When the (100) surface of MgLa2Y (I-4m2) (7.4 Å film) is calculated with vdW-DF-cx, the electronic density of states near the Fermi level (within about 0.2 eV) is 1.526 states/eV per atom.
We ran HSE12s+SOC on the (100) face of FrLiPo (P4/nmm, no. 129) (15.4-Å-thick slab) and found that its theoretical smallest direct gap is 1.254 eV.